Relaxed structures from a DFT study of the reaction O-SnBr3* + NH3 → O-SnBr2(NH2)* + HBr (co-reactant's ligand exchange; following O-H* + SnBr4 → O-SnBr3* + HBr; the grafted Sn is bonded to one O of the surface) on α-cristobalite SiO2(101) with 4.9 single silanols per nm²

They can include metastable forms, forms that only their symmetry keeps from distorting, and reference structures, such as a clean host or a free molecule. Many lattices were held, and may come from another functional. Learned potentials proposed many of the starting structures, and made any amorphous part.

A slab (3 Br, 15 H, 64 O, 32 Si and 1 Sn atoms), relaxed in r2SCAN+rVV10 with the first 40 atoms held:
115
Lattice="12.8567 0 0 -2.0524 12.6918 0 0 0 25" pbc="T T F"
H 7.08 2.814 6
H 3.353 5.987 6
H -0.375 9.16 6
H 8.755 12.333 6
H 1.73 0.184 6.474
H 10.859 3.357 6.474
H 7.132 6.53 6.474
H 3.405 9.703 6.474
O 5.86 1.102 7.332
O 2.133 4.275 7.332
O 11.262 7.448 7.332
O 7.535 10.621 7.332
Si 6.589 2.542 7.355
Si 2.862 5.715 7.355
Si -0.866 8.888 7.355
Si 8.264 12.061 7.355
Si 2.254 0.295 7.843
O 9.267 0.518 7.774
Si 11.383 3.467 7.843
O 5.539 3.691 7.774
Si 7.656 6.64 7.843
O 1.812 6.864 7.774
Si 3.929 9.813 7.843
O 10.941 10.037 7.774
O 0 2.816 7.898
O 9.129 5.989 7.898
O 5.402 9.162 7.898
O 1.675 12.335 7.898
Si 5.232 0.017 8.345
O 2.383 1.84 8.29
Si 1.505 3.19 8.345
O 11.512 5.013 8.29
Si 10.634 6.363 8.345
O 7.785 8.186 8.29
Si 6.907 9.536 8.345
O 4.058 11.358 8.29
O 7.806 2.577 8.414
O 4.078 5.75 8.414
O 0.351 8.923 8.414
O 9.481 12.096 8.414
Si 10.775 11.238 8.848
Si 9.107 1.719 8.855
O 10.409 2.676 8.864
Si 5.379 4.893 8.852
O 6.681 5.849 8.866
Si 1.652 8.065 8.854
O 2.954 9.022 8.867
O -0.773 12.187 8.868
O 5.248 0.643 9.837
O 1.527 3.829 9.824
O 10.669 7.008 9.821
O 6.93 10.181 9.821
O 10.521 10.663 10.335
O 8.93 1.149 10.356
O 5.19 4.319 10.352
O 1.467 7.491 10.355
O 0.11 2.126 11.241
O 9.226 5.313 11.21
O 5.467 8.506 11.212
O 1.738 11.684 11.249
Si 4.603 0.398 11.297
Si 0.865 3.56 11.266
Si 9.994 6.739 11.255
Si 6.257 9.923 11.26
O -0.169 4.755 11.606
O 8.957 7.928 11.592
O 5.24 11.123 11.61
O 3.597 1.612 11.654
Si 9.406 1.35 11.894
Si 5.678 4.534 11.882
Si 1.93 7.69 11.896
Si 11.034 10.83 11.858
O -0.353 10.178 11.991
O 10.881 0.741 12.14
O 7.151 3.925 12.125
O 3.409 7.099 12.151
O 9.525 2.915 12.285
O 5.792 6.101 12.258
O 2.02 9.255 12.295
Si 1.163 10.624 12.328
O -1.67 12.385 12.274
O 5.763 0.392 12.422
Si 12.434 1.091 12.382
O 2.031 3.602 12.384
Si 8.698 4.297 12.366
O 11.15 6.761 12.387
Si 4.96 7.479 12.366
O 7.419 9.922 12.386
Si -0.391 5.888 12.746
Si 8.731 9.049 12.742
O 8.35 0.569 12.831
Si 3.359 2.764 12.77
O 4.634 3.756 12.842
O 0.883 6.882 12.832
O 10.007 10.04 12.828
Si 5.046 12.234 12.781
O -0.18 1.777 13.841
O 8.919 5.02 13.814
O 5.203 8.18 13.819
O 1.288 11.346 13.771
H 6.119 8.177 14.137
H 0.73 1.746 14.172
O 2.978 2.132 14.22
H 9.82 4.967 14.166
O -0.748 5.177 14.168
O 8.388 8.316 14.157
H 4.894 10.556 14.249
O 4.853 11.519 14.221
H -0.368 4.306 14.336
H 8.7 7.408 14.266
H 3.593 1.542 14.671
Sn 1.195 10.754 15.619
Br 2.641 8.822 15.964
Br -1.15 10.243 16.079
Br 4.014 0.034 16.86

A slab (3 Br, 18 H, 1 N, 64 O, 32 Si and 1 Sn atoms), relaxed in r2SCAN+rVV10 with the first 40 atoms held:
119
Lattice="12.8567 0 0 -2.0524 12.6918 0 0 0 25" pbc="T T F"
H 7.08 2.814 6
H 3.353 5.987 6
H -0.375 9.16 6
H 8.755 12.333 6
H 1.73 0.184 6.474
H 10.859 3.357 6.474
H 7.132 6.53 6.474
H 3.405 9.703 6.474
O 5.86 1.102 7.332
O 2.133 4.275 7.332
O 11.262 7.448 7.332
O 7.535 10.621 7.332
Si 6.589 2.542 7.355
Si 2.862 5.715 7.355
Si -0.866 8.888 7.355
Si 8.264 12.061 7.355
Si 2.254 0.295 7.843
O 9.267 0.518 7.774
Si 11.383 3.467 7.843
O 5.539 3.691 7.774
Si 7.656 6.64 7.843
O 1.812 6.864 7.774
Si 3.929 9.813 7.843
O 10.941 10.037 7.774
O 0 2.816 7.898
O 9.129 5.989 7.898
O 5.402 9.162 7.898
O 1.675 12.335 7.898
Si 5.232 0.017 8.345
O 2.383 1.84 8.29
Si 1.505 3.19 8.345
O 11.512 5.013 8.29
Si 10.634 6.363 8.345
O 7.785 8.186 8.29
Si 6.907 9.536 8.345
O 4.058 11.358 8.29
O 7.806 2.577 8.414
O 4.078 5.75 8.414
O 0.351 8.923 8.414
O 9.481 12.096 8.414
Si 9.106 1.721 8.846
Si 5.38 4.891 8.849
O 10.409 2.674 8.865
O 6.679 5.851 8.865
Si 1.65 8.066 8.852
O 2.955 9.02 8.867
Si 10.775 11.237 8.851
O -0.772 12.187 8.868
O 5.252 0.646 9.835
O 1.546 3.813 9.831
O 10.686 7.012 9.819
O 6.905 10.177 9.831
O 8.906 1.14 10.338
O 5.208 4.288 10.337
O 10.527 10.659 10.338
O 1.463 7.495 10.355
O 9.275 5.293 11.195
Si 4.632 0.37 11.3
O 0.168 2.093 11.254
Si 0.924 3.524 11.289
Si 10.038 6.72 11.262
O 5.531 8.485 11.284
Si 6.308 9.906 11.303
O 1.841 11.618 11.252
O -0.123 4.707 11.639
O 8.998 7.896 11.623
O 3.599 1.545 11.694
O 5.285 11.084 11.726
Si 9.466 1.337 11.844
Si 11.088 10.799 11.849
Si 5.733 4.481 11.857
Si 1.959 7.649 11.886
O -0.293 10.15 11.92
O 10.925 0.676 12
O 7.214 3.874 12.069
O 3.442 7.046 12.095
O 9.615 2.896 12.238
O 5.841 6.048 12.23
Si 8.755 4.26 12.336
Si 1.208 10.586 12.333
O -1.624 12.348 12.289
O 5.822 0.415 12.4
Si 12.459 1.042 12.357
O 2.097 3.57 12.399
O 11.203 6.727 12.384
Si 4.989 7.409 12.371
O 2.059 9.199 12.352
O 7.506 9.926 12.384
O 8.424 0.592 12.83
Si 3.413 2.72 12.803
O 4.71 3.692 12.821
Si -0.348 5.85 12.764
O 0.938 6.831 12.84
Si 8.796 9.031 12.764
O 10.095 9.992 12.84
Si 5.106 12.285 12.788
O -0.254 1.741 13.817
O 8.955 4.955 13.799
O 1.293 11.313 13.76
O 5.136 8.019 13.874
H 9.853 4.908 14.16
O -0.711 5.157 14.193
H 6.04 8.164 14.19
O 8.423 8.329 14.184
O 3.111 2.142 14.282
H 8.773 7.445 14.346
O 4.917 11.616 14.268
H 0.338 1.304 14.448
H -0.312 4.297 14.377
H 3.747 1.572 14.724
H 2.855 8.862 14.712
H 3.759 10.231 14.858
H 4.761 12.223 15.002
N 3.037 9.66 15.318
Sn 1.153 10.854 15.66
Br -0.972 12.167 16.085
H 3.425 9.292 16.183
Br 0.194 8.665 16.375
Br 2.663 12.466 16.886

A slab (3 Br, 18 H, 1 N, 64 O, 32 Si and 1 Sn atoms), relaxed in r2SCAN+rVV10 with the first 40 atoms held:
119
Lattice="12.8567 0 0 -2.0524 12.6918 0 0 0 25" pbc="T T F"
H 7.08 2.814 6
H 3.353 5.987 6
H -0.375 9.16 6
H 8.755 12.333 6
H 1.73 0.184 6.474
H 10.859 3.357 6.474
H 7.132 6.53 6.474
H 3.405 9.703 6.474
O 5.86 1.102 7.332
O 2.133 4.275 7.332
O 11.262 7.448 7.332
O 7.535 10.621 7.332
Si 6.589 2.542 7.355
Si 2.862 5.715 7.355
Si -0.866 8.888 7.355
Si 8.264 12.061 7.355
Si 2.254 0.295 7.843
O 9.267 0.518 7.774
Si 11.383 3.467 7.843
O 5.539 3.691 7.774
Si 7.656 6.64 7.843
O 1.812 6.864 7.774
Si 3.929 9.813 7.843
O 10.941 10.037 7.774
O 0 2.816 7.898
O 9.129 5.989 7.898
O 5.402 9.162 7.898
O 1.675 12.335 7.898
Si 5.232 0.017 8.345
O 2.383 1.84 8.29
Si 1.505 3.19 8.345
O 11.512 5.013 8.29
Si 10.634 6.363 8.345
O 7.785 8.186 8.29
Si 6.907 9.536 8.345
O 4.058 11.358 8.29
O 7.806 2.577 8.414
O 4.078 5.75 8.414
O 0.351 8.923 8.414
O 9.481 12.096 8.414
Si 9.11 1.722 8.848
Si 10.774 11.236 8.85
O 10.41 2.679 8.864
Si 5.379 4.891 8.851
O 6.68 5.85 8.865
Si 1.651 8.067 8.851
O 2.955 9.021 8.868
O -0.772 12.184 8.869
O 5.238 0.625 9.842
O 1.544 3.825 9.826
O 10.688 7.012 9.818
O 6.895 10.176 9.833
O 8.95 1.147 10.348
O 5.2 4.296 10.341
O 10.509 10.654 10.332
O 1.459 7.496 10.351
O 0.202 2.051 11.217
O 9.26 5.292 11.182
Si 4.629 0.364 11.315
Si 0.913 3.506 11.272
Si 10.034 6.712 11.255
O 5.535 8.48 11.29
Si 6.305 9.905 11.31
O 1.821 11.619 11.312
O -0.166 4.654 11.633
O 8.997 7.892 11.614
O 3.603 1.552 11.692
Si 11.079 10.78 11.84
O 5.28 11.073 11.755
Si 9.481 1.354 11.865
Si 5.723 4.481 11.863
Si 1.956 7.625 11.884
O -0.305 10.122 11.89
O 10.946 0.717 12.084
O 7.201 3.869 12.064
O 3.444 7.032 12.075
O 5.844 6.046 12.244
O 9.608 2.915 12.26
Si 8.737 4.271 12.335
Si 1.181 10.553 12.349
O -1.616 12.325 12.286
O 5.825 0.399 12.401
Si 12.5 1.039 12.362
O 2.076 3.559 12.392
O 11.201 6.71 12.376
Si 4.983 7.402 12.369
O 2.04 9.171 12.374
O 7.51 9.921 12.385
Si -0.361 5.814 12.748
O 8.433 0.592 12.82
Si 3.403 2.724 12.802
O 4.69 3.704 12.828
O 0.946 6.765 12.805
Si 8.793 9.016 12.762
O 10.093 9.977 12.842
Si 5.115 12.291 12.811
O -0.14 1.736 13.82
O 8.927 4.999 13.784
O 1.207 11.215 13.824
O 5.114 8.015 13.877
H 0.748 1.659 14.2
H 9.812 4.919 14.171
O -0.723 5.14 14.187
H 6.017 8.146 14.2
O 8.426 8.294 14.174
O 3.067 2.125 14.268
H 8.715 7.378 14.281
H -0.347 4.27 14.369
O 4.987 11.797 14.358
H 4.381 11.058 14.695
H 3.804 1.781 14.801
H 3.702 9.057 15.035
H 6.529 0.285 15.209
N 3.466 9.924 15.524
Sn 1.467 10.311 15.536
Br -0.028 8.371 15.649
Br 5.921 1.431 15.983
H 3.836 9.846 16.469
Br 0.895 11.893 17.3

A slab (3 Br, 18 H, 1 N, 64 O, 32 Si and 1 Sn atoms), relaxed in r2SCAN+rVV10 with the first 40 atoms held:
119
Lattice="12.8567 0 0 -2.0524 12.6918 0 0 0 25" pbc="T T F"
H 7.08 2.814 6
H 3.353 5.987 6
H -0.375 9.16 6
H 8.755 12.333 6
H 1.73 0.184 6.474
H 10.859 3.357 6.474
H 7.132 6.53 6.474
H 3.405 9.703 6.474
O 5.86 1.102 7.332
O 2.133 4.275 7.332
O 11.262 7.448 7.332
O 7.535 10.621 7.332
Si 6.589 2.542 7.355
Si 2.862 5.715 7.355
Si -0.866 8.888 7.355
Si 8.264 12.061 7.355
Si 2.254 0.295 7.843
O 9.267 0.518 7.774
Si 11.383 3.467 7.843
O 5.539 3.691 7.774
Si 7.656 6.64 7.843
O 1.812 6.864 7.774
Si 3.929 9.813 7.843
O 10.941 10.037 7.774
O 0 2.816 7.898
O 9.129 5.989 7.898
O 5.402 9.162 7.898
O 1.675 12.335 7.898
Si 5.232 0.017 8.345
O 2.383 1.84 8.29
Si 1.505 3.19 8.345
O 11.512 5.013 8.29
Si 10.634 6.363 8.345
O 7.785 8.186 8.29
Si 6.907 9.536 8.345
O 4.058 11.358 8.29
O 7.806 2.577 8.414
O 4.078 5.75 8.414
O 0.351 8.923 8.414
O 9.481 12.096 8.414
Si 1.65 8.066 8.849
Si 10.774 11.24 8.839
Si 9.107 1.718 8.856
O 10.408 2.676 8.864
Si 5.378 4.892 8.857
O 6.682 5.847 8.866
O 2.955 9.018 8.869
O -0.772 12.186 8.87
O 5.265 0.657 9.83
O 1.546 3.833 9.822
O 10.659 7.002 9.828
O 6.958 10.153 9.832
O 1.434 7.495 10.348
O 10.513 10.653 10.319
O 8.943 1.131 10.353
O 5.178 4.332 10.36
O 0.143 2.124 11.233
O 1.842 11.64 11.233
Si 4.653 0.382 11.298
Si 0.913 3.547 11.271
O 9.273 5.312 11.273
Si 10.027 6.74 11.287
O 5.542 8.492 11.298
Si 6.341 9.902 11.298
O -0.113 4.745 11.629
O 5.326 11.107 11.632
O 3.613 1.556 11.684
O 9.007 7.933 11.661
Si -1.745 10.834 11.802
Si 9.453 1.33 11.881
Si 5.696 4.504 11.888
Si 1.971 7.669 11.862
O -0.28 10.157 11.876
O 3.441 7.041 12.02
O 10.931 0.712 12.102
O 7.174 3.883 12.055
O -1.59 12.383 12.221
O 9.567 2.894 12.262
O 5.802 6.057 12.324
O 2.074 9.22 12.314
Si 1.221 10.599 12.3
O 5.828 0.389 12.407
Si 12.48 1.071 12.36
O 2.08 3.576 12.384
Si 8.708 4.257 12.377
O 11.222 6.771 12.385
Si 4.969 7.437 12.393
O 7.524 9.926 12.404
O 8.416 0.549 12.843
Si 3.391 2.718 12.797
O 4.679 3.693 12.849
Si -0.339 5.881 12.752
O 0.93 6.896 12.85
Si 8.842 9.078 12.8
O 10.155 10.041 12.844
Si 5.103 12.226 12.78
O 1.243 11.302 13.744
O -0.146 1.728 13.831
O 8.822 4.901 13.861
O 5.162 8.034 13.887
H 4.92 8.95 14.076
H 0.753 1.672 14.188
O 2.991 2.106 14.244
H 9.708 5.022 14.223
O -0.671 5.222 14.201
H 0.119 8.4 14.247
O 4.903 11.406 14.164
O 8.763 8.463 14.292
H -1.193 9.409 14.326
H -0.299 4.356 14.4
H 8.019 7.889 14.502
H 3.595 1.52 14.725
N -0.379 9.065 14.844
H 4.391 11.809 14.881
H -0.733 8.544 15.644
Sn 1.022 10.73 15.605
Br 2.602 12.627 16.35
Br 2.454 8.864 16.395
Br -0.977 11.615 16.766

A slab (3 Br, 18 H, 1 N, 64 O, 32 Si and 1 Sn atoms), relaxed in r2SCAN+rVV10 with the first 40 atoms held:
119
Lattice="12.8567 0 0 -2.0524 12.6918 0 0 0 25" pbc="T T F"
H 7.08 2.814 6
H 3.353 5.987 6
H -0.375 9.16 6
H 8.755 12.333 6
H 1.73 0.184 6.474
H 10.859 3.357 6.474
H 7.132 6.53 6.474
H 3.405 9.703 6.474
O 5.86 1.102 7.332
O 2.133 4.275 7.332
O 11.262 7.448 7.332
O 7.535 10.621 7.332
Si 6.589 2.542 7.355
Si 2.862 5.715 7.355
Si -0.866 8.888 7.355
Si 8.264 12.061 7.355
Si 2.254 0.295 7.843
O 9.267 0.518 7.774
Si 11.383 3.467 7.843
O 5.539 3.691 7.774
Si 7.656 6.64 7.843
O 1.812 6.864 7.774
Si 3.929 9.813 7.843
O 10.941 10.037 7.774
O 0 2.816 7.898
O 9.129 5.989 7.898
O 5.402 9.162 7.898
O 1.675 12.335 7.898
Si 5.232 0.017 8.345
O 2.383 1.84 8.29
Si 1.505 3.19 8.345
O 11.512 5.013 8.29
Si 10.634 6.363 8.345
O 7.785 8.186 8.29
Si 6.907 9.536 8.345
O 4.058 11.358 8.29
O 7.806 2.577 8.414
O 4.078 5.75 8.414
O 0.351 8.923 8.414
O 9.481 12.096 8.414
Si 9.104 1.721 8.846
Si 5.381 4.891 8.848
O 10.41 2.672 8.866
O 6.679 5.853 8.865
Si 1.652 8.067 8.851
O 2.956 9.021 8.868
Si 10.775 11.237 8.851
O -0.773 12.188 8.87
O 5.242 0.651 9.831
O 1.55 3.804 9.837
O 10.689 7.011 9.819
O 6.91 10.183 9.827
O 8.89 1.143 10.337
O 5.215 4.283 10.332
O 10.532 10.656 10.338
O 1.469 7.498 10.356
O 9.291 5.283 11.198
Si 4.629 0.381 11.301
O 0.149 2.11 11.273
Si 0.933 3.527 11.301
Si 10.044 6.715 11.262
O 5.529 8.491 11.266
Si 6.306 9.91 11.296
O 1.832 11.631 11.257
O -0.1 4.724 11.644
O 8.997 7.887 11.622
O 3.593 1.554 11.696
O 5.283 11.085 11.721
Si 9.454 1.328 11.841
Si 5.738 4.487 11.851
Si 1.967 7.663 11.886
O -0.292 10.161 11.939
Si 11.084 10.796 11.853
O 10.912 0.654 11.976
O 7.217 3.878 12.073
O 3.448 7.062 12.107
O 9.614 2.884 12.246
O 5.854 6.058 12.204
Si 12.437 1.039 12.346
Si 8.761 4.253 12.339
Si 1.21 10.602 12.344
O -1.64 12.347 12.297
O 5.83 0.422 12.384
O 2.094 3.548 12.422
O 11.21 6.735 12.383
Si 5.003 7.415 12.361
O 2.062 9.215 12.35
O 7.506 9.923 12.377
O 8.426 0.578 12.835
Si 3.437 2.721 12.822
O 4.704 3.724 12.816
Si -0.337 5.866 12.765
O 0.944 6.854 12.846
Si 8.791 9.023 12.759
O 10.092 9.983 12.84
Si 5.098 12.281 12.789
O -0.265 1.738 13.809
O 8.966 4.953 13.799
O 1.301 11.331 13.772
O 5.175 8.023 13.861
H 9.867 4.909 14.153
O -0.702 5.178 14.196
H 6.086 8.158 14.164
O 8.408 8.318 14.176
O 3.364 2.149 14.326
H 8.746 7.426 14.327
O 4.895 11.597 14.259
H -0.276 4.336 14.397
H -0.018 1.151 14.537
H 2.683 1.517 14.587
H 2.772 8.852 14.558
H 3.788 10.116 14.831
H 4.706 12.19 14.998
N 3.019 9.567 15.239
Sn 1.27 10.905 15.686
H 3.37 9.094 16.067
Br -0.662 12.541 16.129
Br 0.053 8.858 16.392
Br 2.887 12.181 17.107

A slab (3 Br, 18 H, 1 N, 64 O, 32 Si and 1 Sn atoms), relaxed in r2SCAN+rVV10 with the first 40 atoms held:
119
Lattice="12.8567 0 0 -2.0524 12.6918 0 0 0 25" pbc="T T F"
H 7.08 2.814 6
H 3.353 5.987 6
H -0.375 9.16 6
H 8.755 12.333 6
H 1.73 0.184 6.474
H 10.859 3.357 6.474
H 7.132 6.53 6.474
H 3.405 9.703 6.474
O 5.86 1.102 7.332
O 2.133 4.275 7.332
O 11.262 7.448 7.332
O 7.535 10.621 7.332
Si 6.589 2.542 7.355
Si 2.862 5.715 7.355
Si -0.866 8.888 7.355
Si 8.264 12.061 7.355
Si 2.254 0.295 7.843
O 9.267 0.518 7.774
Si 11.383 3.467 7.843
O 5.539 3.691 7.774
Si 7.656 6.64 7.843
O 1.812 6.864 7.774
Si 3.929 9.813 7.843
O 10.941 10.037 7.774
O 0 2.816 7.898
O 9.129 5.989 7.898
O 5.402 9.162 7.898
O 1.675 12.335 7.898
Si 5.232 0.017 8.345
O 2.383 1.84 8.29
Si 1.505 3.19 8.345
O 11.512 5.013 8.29
Si 10.634 6.363 8.345
O 7.785 8.186 8.29
Si 6.907 9.536 8.345
O 4.058 11.358 8.29
O 7.806 2.577 8.414
O 4.078 5.75 8.414
O 0.351 8.923 8.414
O 9.481 12.096 8.414
Si 9.106 1.722 8.842
Si 5.381 4.892 8.849
Si 10.776 11.237 8.85
O 10.409 2.675 8.866
O 6.679 5.852 8.865
Si 1.65 8.067 8.852
O 2.956 9.019 8.868
O -0.773 12.187 8.868
O 5.256 0.63 9.844
O 1.548 3.816 9.831
O 10.674 7.013 9.821
O 6.914 10.17 9.832
O 8.901 1.135 10.329
O 5.214 4.291 10.338
O 10.531 10.649 10.333
O 1.453 7.499 10.354
O 9.252 5.312 11.209
Si 4.619 0.363 11.305
O 0.147 2.116 11.252
Si 0.918 3.538 11.288
Si 10.023 6.734 11.266
O 5.507 8.502 11.287
Si 6.288 9.919 11.294
O 1.801 11.626 11.26
O -0.125 4.726 11.63
O 8.988 7.917 11.63
O 3.608 1.561 11.682
O 5.276 11.12 11.674
Si 9.469 1.342 11.828
Si 11.08 10.807 11.847
Si 5.727 4.492 11.862
Si 1.948 7.658 11.886
O -0.31 10.141 11.949
O 10.923 0.673 11.99
O 7.204 3.881 12.093
O 3.428 7.044 12.085
O 9.613 2.902 12.213
O 5.834 6.062 12.226
Si 12.456 1.049 12.346
Si 8.75 4.262 12.344
O 2.055 9.208 12.346
Si 1.192 10.588 12.349
O -1.619 12.362 12.255
O 5.788 0.372 12.433
O 2.085 3.569 12.405
O 11.189 6.738 12.388
Si 4.97 7.415 12.368
O 7.472 9.94 12.396
O 8.428 0.597 12.817
Si 3.409 2.725 12.801
O 4.694 3.712 12.822
Si -0.358 5.862 12.76
O 0.925 6.844 12.838
Si 8.775 9.056 12.764
O 10.066 10.025 12.835
Si 5.108 12.293 12.776
O -0.253 1.735 13.811
O 8.968 4.927 13.815
O 1.29 11.304 13.782
O 5.103 8.023 13.875
H 9.877 4.895 14.151
O -0.722 5.16 14.184
H 6.006 8.139 14.202
O 8.398 8.371 14.192
O 3.123 2.125 14.275
O 4.964 11.674 14.286
H -0.301 4.313 14.375
H 8.825 7.537 14.415
H 0.258 1.237 14.467
H 3.766 1.538 14.682
H 3.025 9.029 14.744
H 5.761 11.743 14.821
H 3.702 10.488 15.077
N 3.025 9.793 15.418
Sn 0.985 10.751 15.647
Br -1.31 11.829 15.832
Br 0.187 8.442 16.153
H 3.363 9.417 16.3
Br 2.136 12.325 17.207

A slab (3 Br, 18 H, 1 N, 64 O, 32 Si and 1 Sn atoms), relaxed in r2SCAN+rVV10 with the first 40 atoms held:
119
Lattice="12.8567 0 0 -2.0524 12.6918 0 0 0 25" pbc="T T F"
H 7.08 2.814 6
H 3.353 5.987 6
H -0.375 9.16 6
H 8.755 12.333 6
H 1.73 0.184 6.474
H 10.859 3.357 6.474
H 7.132 6.53 6.474
H 3.405 9.703 6.474
O 5.86 1.102 7.332
O 2.133 4.275 7.332
O 11.262 7.448 7.332
O 7.535 10.621 7.332
Si 6.589 2.542 7.355
Si 2.862 5.715 7.355
Si -0.866 8.888 7.355
Si 8.264 12.061 7.355
Si 2.254 0.294 7.843
O 9.266 0.518 7.774
Si 11.383 3.467 7.843
O 5.539 3.691 7.774
Si 7.656 6.64 7.843
O 1.812 6.864 7.774
Si 3.929 9.813 7.843
O 10.942 10.037 7.774
O 0 2.816 7.898
O 9.129 5.989 7.898
O 5.402 9.162 7.898
O 1.675 12.335 7.898
Si 5.232 0.017 8.345
O 2.383 1.84 8.29
Si 1.505 3.19 8.345
O 11.512 5.013 8.29
Si 10.634 6.363 8.345
O 7.785 8.186 8.29
Si 6.907 9.536 8.345
O 4.058 11.358 8.29
O 7.806 2.577 8.414
O 4.078 5.75 8.414
O 0.351 8.923 8.414
O 9.48 12.096 8.414
Si 9.106 1.718 8.849
Si 10.775 11.238 8.846
O 10.41 2.674 8.868
Si 5.381 4.894 8.852
O 6.682 5.85 8.866
Si 1.651 8.066 8.855
O 2.955 9.021 8.866
O -0.775 12.192 8.869
O 5.25 0.65 9.835
O 1.517 3.803 9.839
O 10.663 7.01 9.822
O 6.939 10.187 9.82
O 8.914 1.126 10.339
O 10.526 10.648 10.325
O 5.212 4.324 10.356
O 1.468 7.489 10.354
O 9.287 5.292 11.239
O 5.52 8.474 11.203
O 1.778 11.657 11.233
Si 4.612 0.38 11.295
O 0.113 2.145 11.332
Si 0.892 3.565 11.304
Si 10.021 6.735 11.272
Si 6.286 9.899 11.261
O 8.968 7.903 11.633
O 5.248 11.08 11.628
O 3.603 1.588 11.676
O -0.129 4.764 11.656
Si 11.078 10.795 11.836
Si 9.434 1.308 11.861
Si 5.732 4.524 11.879
Si 1.971 7.686 11.884
O -0.307 10.152 11.932
O 10.898 0.656 12.062
O 7.204 3.905 12.103
O 3.449 7.072 12.095
O 9.576 2.867 12.252
O 5.835 6.084 12.282
O 2.078 9.245 12.288
Si 1.197 10.602 12.33
O -1.634 12.351 12.263
O 5.792 0.388 12.408
Si 12.437 1.033 12.379
O 2.079 3.595 12.403
Si 8.755 4.253 12.371
O 11.193 6.783 12.386
Si 4.989 7.458 12.357
O 7.447 9.919 12.385
O 8.385 0.538 12.821
Si 3.415 2.761 12.778
O 4.7 3.729 12.837
Si -0.351 5.924 12.77
O 0.948 6.877 12.841
Si 8.76 9.053 12.759
O 10.049 10.024 12.814
Si 5.068 12.226 12.756
O 1.325 11.342 13.747
O 8.972 4.909 13.843
O 5.183 8.185 13.805
O -0.17 1.677 13.861
H 9.883 4.902 14.172
O -0.737 5.262 14.209
H 6.073 8.135 14.184
O 8.392 8.391 14.198
O 4.856 11.549 14.227
O 3.232 2.149 14.281
H 4.893 10.584 14.277
H 2.334 1.868 14.505
H 8.914 7.64 14.499
H 12.679 1.063 14.606
H -0.171 4.564 14.552
H 4.268 0.821 15.198
H 3.416 12.348 15.28
Br -0.595 9.162 15.437
N 4.618 0.014 15.729
Sn 1.049 11.056 15.673
Br 1.469 0.06 16.607
H 4.843 0.306 16.675
Br 2.685 9.815 17.098

A slab (3 Br, 15 H, 64 O, 32 Si and 1 Sn atoms), relaxed in r2SCAN+rVV10 with the first 40 atoms held:
115
Lattice="12.8567 0 0 -2.0524 12.6918 0 0 0 25" pbc="T T F"
H 7.08 2.814 6
H 3.353 5.987 6
H -0.375 9.16 6
H 8.755 12.333 6
H 1.73 0.184 6.474
H 10.859 3.357 6.474
H 7.132 6.53 6.474
H 3.405 9.703 6.474
O 5.86 1.102 7.332
O 2.133 4.275 7.332
O 11.262 7.448 7.332
O 7.535 10.621 7.332
Si 6.589 2.542 7.355
Si 2.862 5.715 7.355
Si -0.866 8.888 7.355
Si 8.264 12.061 7.355
Si 2.254 0.294 7.843
O 9.266 0.518 7.774
Si 11.383 3.467 7.843
O 5.539 3.691 7.774
Si 7.656 6.64 7.843
O 1.812 6.864 7.774
Si 3.929 9.813 7.843
O 10.942 10.037 7.774
O 0 2.816 7.898
O 9.129 5.989 7.898
O 5.402 9.162 7.898
O 1.675 12.335 7.898
Si 5.232 0.017 8.345
O 2.383 1.84 8.29
Si 1.505 3.19 8.345
O 11.512 5.013 8.29
Si 10.634 6.363 8.345
O 7.785 8.186 8.29
Si 6.907 9.536 8.345
O 4.058 11.358 8.29
O 7.806 2.577 8.414
O 4.078 5.75 8.414
O 0.351 8.923 8.414
O 9.48 12.096 8.414
Si 9.105 1.72 8.849
Si 10.774 11.238 8.847
O 10.411 2.671 8.867
Si 5.381 4.894 8.852
O 6.683 5.85 8.865
Si 1.651 8.066 8.852
O 2.954 9.021 8.868
O -0.774 12.188 8.871
O 5.237 0.628 9.844
O 1.535 3.799 9.84
O 10.687 7.013 9.818
O 6.948 10.182 9.821
O 8.891 1.148 10.343
O 10.517 10.658 10.332
O 5.211 4.327 10.354
O 1.457 7.495 10.353
O 9.307 5.266 11.196
O 5.516 8.485 11.207
Si 4.634 0.382 11.324
O 0.159 2.101 11.311
Si 0.925 3.531 11.307
Si 10.038 6.709 11.257
Si 6.296 9.905 11.265
O 1.776 11.661 11.307
O 8.977 7.871 11.613
O 5.275 11.095 11.628
O 3.626 1.588 11.701
O -0.123 4.713 11.655
Si 11.051 10.784 11.849
Si 9.425 1.315 11.861
Si 5.73 4.533 11.877
Si 1.964 7.667 11.881
O -0.329 10.14 11.946
O 10.894 0.656 12.004
O 7.207 3.916 12.088
O 3.446 7.067 12.076
O 9.579 2.87 12.278
Si 8.757 4.258 12.349
O 5.846 6.097 12.27
Si 4.984 7.459 12.349
O 2.049 9.222 12.323
Si 1.174 10.582 12.346
O -1.666 12.328 12.32
O 5.821 0.372 12.415
Si 12.421 1.029 12.363
O 2.095 3.571 12.417
O 11.204 6.744 12.38
O 7.465 9.892 12.383
O 8.404 0.544 12.838
Si 3.441 2.752 12.822
O 4.701 3.76 12.842
Si -0.343 5.875 12.76
O 0.947 6.845 12.834
Si 8.759 9.001 12.754
O 10.048 9.98 12.832
Si 5.095 12.216 12.793
O -0.254 1.722 13.832
O 8.973 4.982 13.798
O 5.138 8.173 13.808
O 1.23 11.264 13.816
H 9.873 4.931 14.152
O -0.716 5.214 14.205
H 6.032 8.188 14.179
O 8.42 8.283 14.176
O 4.967 11.517 14.245
O 3.317 2.167 14.322
H 8.686 7.359 14.267
H 4.764 10.575 14.265
H 2.564 1.604 14.526
H -0.227 4.424 14.461
H 12.509 1.141 14.595
Br -0.628 8.668 15.519
Sn 0.715 10.705 15.602
Br -0.632 12.593 16.452
Br 2.728 10.427 16.94
